Computed values

CaGaSi (space group Pmmm, No. 47)
functional: r2SCAN+SOC
cell volume per atom: 21.4 Å³/atom

BaAuSn (space group P-6m2, No. 187)
functional: OFR2
cell volume per atom: 30.3 Å³/atom

BaSrNb₂O₆ (space group Fm-3m, No. 225), at 10 GPa
functional: r2SCAN
cell volume per atom: 12.8 Å³/atom

MgPtAs (space group F-43m)
functional: PET-OMat-S (machine-learned potential)
cell volume per atom: 19.2 Å³/atom

CsCaP (space group P-62m)
functional: r2SCAN
cell volume per atom: 33.2 Å³/atom

ZrSc₂Pt₃Pd₃In₃ (space group Imm2, No. 44)
functional: PET-MAD-S 1.6 (machine-learned potential)
cell volume per atom: 17.6 Å³/atom

InAl₂N₃ (space group P-3m1, No. 164), +2% uniaxial strain along [1-100]
functional: PET-OMat-S (machine-learned potential)
cell volume per atom: 10.0 Å³/atom

SrAg₂Au₂ (space group I4/mmm, No. 139)
functional: r2SCAN
cell volume per atom: 22.7 Å³/atom